compound; symmetry; system; functional; result
Cd4MgSe5; I-4; -; AMSET without the carriers' screening of phonons (r2SCAN's bands fitted to HSE06's, with spin-orbit coupling); "mobility of electrons at 600 K by AMSET 108 cm²/(V s); peak power factor with electrons at 600 K by AMSET 3.6 μW/(cm K²); Seebeck coefficient with 10¹⁹ electrons per cm³ at 600 K by AMSET -160 μV/K; peak figure of merit with electrons at 600 K for an assumed lattice 0.18; mobility of electrons at 600 K by AMSET along the second-best axis 108 cm²/(V s); rate at which polar phonons scatter electrons in the pure crystal at 600 K 100.2 per ps"
CuHfRbSe3; P21/m; -; AMSET without the carriers' screening of phonons (r2SCAN's bands fitted to HSE06's, with spin-orbit coupling); "mobility of electrons at 600 K by AMSET 6 cm²/(V s); peak power factor with electrons at 600 K by AMSET 4.9 μW/(cm K²); Seebeck coefficient with 10¹⁹ electrons per cm³ at 600 K by AMSET -415 μV/K; peak figure of merit with electrons at 600 K for an assumed lattice 0.24; mobility of electrons at 600 K by AMSET along the second-best axis 2 cm²/(V s); rate at which polar phonons scatter electrons in the pure crystal at 600 K 400.6 per ps"
Cu2Al2TeSe3; C2; -; AMSET without the carriers' screening of phonons (r2SCAN's bands fitted to HSE06's, with spin-orbit coupling); "mobility of electrons at 600 K by AMSET 202 cm²/(V s); peak power factor with electrons at 600 K by AMSET 7.0 μW/(cm K²); Seebeck coefficient with 10¹⁹ electrons per cm³ at 600 K by AMSET -185 μV/K; peak figure of merit with electrons at 600 K for an assumed lattice 0.34; mobility of electrons at 600 K by AMSET along the second-best axis 200 cm²/(V s); rate at which polar phonons scatter electrons in the pure crystal at 600 K 41.5 per ps"
AgInS4Zn2; I-42m; -; AMSET without the carriers' screening of phonons (r2SCAN's bands fitted to HSE06's, with spin-orbit coupling); "mobility of electrons at 600 K by AMSET 94 cm²/(V s); peak power factor with electrons at 600 K by AMSET 4.0 μW/(cm K²); Seebeck coefficient with 10¹⁹ electrons per cm³ at 600 K by AMSET -184 μV/K; peak figure of merit with electrons at 600 K for an assumed lattice 0.20; mobility of electrons at 600 K by AMSET along the second-best axis 93 cm²/(V s); rate at which polar phonons scatter electrons in the pure crystal at 600 K 85.9 per ps"
InS6Sc3; I41/amd; temperature: 600, bands: hse06, carriers: electrons, doping: 19; AMSET without the carriers' screening of phonons (r2SCAN's bands fitted to HSE06's, with spin-orbit coupling); "mobility of electrons at 600 K by AMSET 25 cm²/(V s); mobility of electrons at 600 K by AMSET along the second-best axis 27 cm²/(V s); share of polar phonons in the pure crystal's scattering of electrons at 600 K 100 %; rate at which polar phonons scatter electrons in the pure crystal at 600 K 165.0 per ps; mobility with 10¹⁹ electrons per cm³ at 600 K by AMSET 21 cm²/(V s); conductivity with 10¹⁹ electrons per cm³ at 600 K by AMSET 33 S/cm"
SrBi2Te4; R-3m; -; AMSET without the carriers' screening of phonons (r2SCAN's bands fitted to HSE06's, with spin-orbit coupling); "mobility of electrons at 600 K by AMSET 110 cm²/(V s); peak power factor with electrons at 600 K by AMSET 3.6 μW/(cm K²); Seebeck coefficient with 10¹⁹ electrons per cm³ at 600 K by AMSET -139 μV/K; peak figure of merit with electrons at 600 K for an assumed lattice 0.17; mobility of electrons at 600 K by AMSET along the second-best axis 160 cm²/(V s); rate at which polar phonons scatter electrons in the pure crystal at 600 K 100.6 per ps"
AgZn2BO4; I-42m; -; AMSET without the carriers' screening of phonons (r2SCAN's bands fitted to HSE06's, with spin-orbit coupling); "mobility of electrons at 600 K by AMSET 30 cm²/(V s); peak power factor with electrons at 600 K by AMSET 2.4 μW/(cm K²); Seebeck coefficient with 10¹⁹ electrons per cm³ at 600 K by AMSET -224 μV/K; peak figure of merit with electrons at 600 K for an assumed lattice 0.12; mobility of electrons at 600 K by AMSET along the second-best axis 29 cm²/(V s); rate at which polar phonons scatter electrons in the pure crystal at 600 K 164.6 per ps"
MgSnAsP; I212121; -; AMSET without the carriers' screening of phonons (r2SCAN's bands fitted to HSE06's, with spin-orbit coupling); "mobility of electrons at 600 K by AMSET 399 cm²/(V s); peak power factor with electrons at 600 K by AMSET 7.7 μW/(cm K²); Seebeck coefficient with 10¹⁹ electrons per cm³ at 600 K by AMSET -154 μV/K; peak figure of merit with electrons at 600 K for an assumed lattice 0.36; mobility of electrons at 600 K by AMSET along the second-best axis 377 cm²/(V s); rate at which polar phonons scatter electrons in the pure crystal at 600 K 25.8 per ps"
AsRb; P212121; -; AMSET without the carriers' screening of phonons (r2SCAN's bands fitted to HSE06's, with spin-orbit coupling); "mobility of electrons at 600 K by AMSET 11 cm²/(V s); peak power factor with electrons at 600 K by AMSET 3.2 μW/(cm K²); Seebeck coefficient with 10¹⁹ electrons per cm³ at 600 K by AMSET -326 μV/K; peak figure of merit with electrons at 600 K for an assumed lattice 0.17; mobility of electrons at 600 K by AMSET along the second-best axis 8 cm²/(V s); rate at which polar phonons scatter electrons in the pure crystal at 600 K 276.2 per ps"
antiperovskite BiCa3N; -; temperature: 600, bands: hse06, carriers: electrons, doping: 19; AMSET without the carriers' screening of phonons (r2SCAN's bands fitted to HSE06's, with spin-orbit coupling); "mobility of electrons at 600 K by AMSET 40 cm²/(V s); mobility of electrons at 600 K by AMSET along the second-best axis 40 cm²/(V s); share of polar phonons in the pure crystal's scattering of electrons at 600 K 98 %; rate at which polar phonons scatter electrons in the pure crystal at 600 K 131.0 per ps; mobility with 10¹⁹ electrons per cm³ at 600 K by AMSET 35 cm²/(V s); conductivity with 10¹⁹ electrons per cm³ at 600 K by AMSET 56 S/cm"
Al2CaP2; P63/mmc; -; AMSET without the carriers' screening of phonons (r2SCAN's bands fitted to HSE06's, with spin-orbit coupling); "mobility of electrons at 600 K by AMSET 56 cm²/(V s); peak power factor with electrons at 600 K by AMSET 38.2 μW/(cm K²); Seebeck coefficient with 10¹⁹ electrons per cm³ at 600 K by AMSET -419 μV/K; peak figure of merit with electrons at 600 K for an assumed lattice 1.13; mobility of electrons at 600 K by AMSET along the second-best axis 81 cm²/(V s); rate at which polar phonons scatter electrons in the pure crystal at 600 K 75.6 per ps"
Mg2SSe; P-4m2; -; AMSET without the carriers' screening of phonons (r2SCAN's bands fitted to HSE06's, with spin-orbit coupling); "mobility of electrons at 600 K by AMSET 43 cm²/(V s); peak power factor with electrons at 600 K by AMSET 2.8 μW/(cm K²); Seebeck coefficient with 10¹⁹ electrons per cm³ at 600 K by AMSET -214 μV/K; peak figure of merit with electrons at 600 K for an assumed lattice 0.14; mobility of electrons at 600 K by AMSET along the second-best axis 42 cm²/(V s); rate at which polar phonons scatter electrons in the pure crystal at 600 K 140.8 per ps"
BeCdSe2; I-42d; temperature: 600, bands: hse06, carriers: electrons, doping: 19; AMSET without the carriers' screening of phonons (r2SCAN's bands fitted to HSE06's, with spin-orbit coupling); "mobility of electrons at 600 K by AMSET 81 cm²/(V s); mobility of electrons at 600 K by AMSET along the second-best axis 83 cm²/(V s); share of polar phonons in the pure crystal's scattering of electrons at 600 K 97 %; rate at which polar phonons scatter electrons in the pure crystal at 600 K 101.5 per ps; mobility with 10¹⁹ electrons per cm³ at 600 K by AMSET 63 cm²/(V s); conductivity with 10¹⁹ electrons per cm³ at 600 K by AMSET 101 S/cm"
Na2O4SiZn; Pc; temperature: 600, bands: hse06, carriers: electrons, doping: 19; AMSET without the carriers' screening of phonons (r2SCAN's bands fitted to HSE06's, with spin-orbit coupling); "mobility of electrons at 600 K by AMSET 12 cm²/(V s); mobility of electrons at 600 K by AMSET along the second-best axis 12 cm²/(V s); share of polar phonons in the pure crystal's scattering of electrons at 600 K 91 %; rate at which polar phonons scatter electrons in the pure crystal at 600 K 295.7 per ps; mobility with 10¹⁹ electrons per cm³ at 600 K by AMSET 10 cm²/(V s); conductivity with 10¹⁹ electrons per cm³ at 600 K by AMSET 15 S/cm"
kesterite BeCu2Se4Sn; -; -; AMSET without the carriers' screening of phonons (r2SCAN's bands fitted to HSE06's, with spin-orbit coupling); "mobility of electrons at 600 K by AMSET 259 cm²/(V s); Seebeck coefficient with 10¹⁹ electrons per cm³ at 600 K by AMSET -237 μV/K; mobility of electrons at 600 K by AMSET along the second-best axis 276 cm²/(V s); rate at which polar phonons scatter electrons in the pure crystal at 600 K 27.2 per ps; share of polar phonons in the pure crystal's scattering of electrons at 600 K 91 %; conductivity with 10¹⁹ electrons per cm³ at 600 K by AMSET 243 S/cm"
Se3Sn2; Pnma; -; AMSET without the carriers' screening of phonons (r2SCAN's bands fitted to HSE06's, with spin-orbit coupling); "mobility of electrons at 600 K by AMSET 24 cm²/(V s); peak power factor with electrons at 600 K by AMSET 22.8 μW/(cm K²); Seebeck coefficient with 10¹⁹ electrons per cm³ at 600 K by AMSET -419 μV/K; peak figure of merit with electrons at 600 K for an assumed lattice 0.87; mobility of electrons at 600 K by AMSET along the second-best axis 16 cm²/(V s); rate at which polar phonons scatter electrons in the pure crystal at 600 K 138.9 per ps"
Bi2S4Sn; R-3m; -; AMSET without the carriers' screening of phonons (r2SCAN's bands fitted to HSE06's, with spin-orbit coupling); "mobility of electrons at 600 K by AMSET 40 cm²/(V s); peak power factor with electrons at 600 K by AMSET 2.8 μW/(cm K²); Seebeck coefficient with 10¹⁹ electrons per cm³ at 600 K by AMSET -213 μV/K; peak figure of merit with electrons at 600 K for an assumed lattice 0.15; mobility of electrons at 600 K by AMSET along the second-best axis 53 cm²/(V s); rate at which polar phonons scatter electrons in the pure crystal at 600 K 135.5 per ps"
GeTe4Zr; Cmc21; temperature: 600, bands: hse06, carriers: electrons, doping: 19; AMSET without the carriers' screening of phonons (r2SCAN's bands fitted to HSE06's, with spin-orbit coupling); "mobility of electrons at 600 K by AMSET 78 cm²/(V s); mobility of electrons at 600 K by AMSET along the second-best axis 67 cm²/(V s); share of polar phonons in the pure crystal's scattering of electrons at 600 K 91 %; rate at which polar phonons scatter electrons in the pure crystal at 600 K 45.0 per ps; mobility with 10¹⁹ electrons per cm³ at 600 K by AMSET 61 cm²/(V s); conductivity with 10¹⁹ electrons per cm³ at 600 K by AMSET 98 S/cm"
Al2PSb; I-42d; -; AMSET without the carriers' screening of phonons (r2SCAN's bands fitted to HSE06's, with spin-orbit coupling); "mobility of electrons at 600 K by AMSET 134 cm²/(V s); peak power factor with electrons at 600 K by AMSET 29.9 μW/(cm K²); Seebeck coefficient with 10¹⁹ electrons per cm³ at 600 K by AMSET -354 μV/K; peak figure of merit with electrons at 600 K for an assumed lattice 1.04; mobility of electrons at 600 K by AMSET along the second-best axis 151 cm²/(V s); rate at which polar phonons scatter electrons in the pure crystal at 600 K 30.6 per ps"
CdGe2MgP4; I-4; -; AMSET without the carriers' screening of phonons (r2SCAN's bands fitted to HSE06's, with spin-orbit coupling); "mobility of electrons at 600 K by AMSET 114 cm²/(V s); peak power factor with electrons at 600 K by AMSET 50.7 μW/(cm K²); Seebeck coefficient with 10¹⁹ electrons per cm³ at 600 K by AMSET -403 μV/K; peak figure of merit with electrons at 600 K for an assumed lattice 1.45; mobility of electrons at 600 K by AMSET along the second-best axis 113 cm²/(V s); rate at which polar phonons scatter electrons in the pure crystal at 600 K 33.7 per ps"
CuGaSe4Si; I-4; -; AMSET without the carriers' screening of phonons (r2SCAN's bands fitted to HSE06's, with spin-orbit coupling); "mobility of electrons at 600 K by AMSET 105 cm²/(V s); peak power factor with electrons at 600 K by AMSET 8.2 μW/(cm K²); Seebeck coefficient with 10¹⁹ electrons per cm³ at 600 K by AMSET -229 μV/K; peak figure of merit with electrons at 600 K for an assumed lattice 0.33; mobility of electrons at 600 K by AMSET along the second-best axis 127 cm²/(V s); rate at which polar phonons scatter electrons in the pure crystal at 600 K 57.7 per ps"
InSe6Y3; R3; -; AMSET without the carriers' screening of phonons (r2SCAN's bands fitted to HSE06's, with spin-orbit coupling); "mobility of electrons at 600 K by AMSET 3 cm²/(V s); peak power factor with electrons at 600 K by AMSET 6.1 μW/(cm K²); Seebeck coefficient with 10¹⁹ electrons per cm³ at 600 K by AMSET -495 μV/K; peak figure of merit with electrons at 600 K for an assumed lattice 0.32; mobility of electrons at 600 K by AMSET along the second-best axis 4 cm²/(V s); rate at which polar phonons scatter electrons in the pure crystal at 600 K 441.6 per ps"
AsCdPSi; I212121; -; AMSET without the carriers' screening of phonons (r2SCAN's bands fitted to HSE06's, with spin-orbit coupling); "mobility of electrons at 600 K by AMSET 126 cm²/(V s); peak power factor with electrons at 600 K by AMSET 27.4 μW/(cm K²); Seebeck coefficient with 10¹⁹ electrons per cm³ at 600 K by AMSET -309 μV/K; peak figure of merit with electrons at 600 K for an assumed lattice 0.81; mobility of electrons at 600 K by AMSET along the second-best axis 136 cm²/(V s); rate at which polar phonons scatter electrons in the pure crystal at 600 K 37.3 per ps"
Pd3Se8Ta2; Pbam; temperature: 600, carriers: electrons, doping: 19; AMSET, without screening, in r2SCAN with spin-orbit coupling; "mobility of electrons at 600 K by AMSET 70 cm²/(V s); Seebeck coefficient with 10¹⁹ electrons per cm³ at 600 K by AMSET -421 μV/K; peak power factor with electrons at 600 K by AMSET 34.3 μW/(cm K²)"